Calculated properties

tetragonal BiTeY (#139) was studied in r²SCAN+rVV10, where its minimum Bi–Bi interatomic distance equals 3.08 Å and its minimum Y–Te interatomic distance equals 3.16 Å.

Within r²SCAN+U, orthorhombic cobalt sulfate (#31) is found to have a minimum S–O interatomic distance of 1.45 Å and a minimum Co–O interatomic distance of 2.05 Å.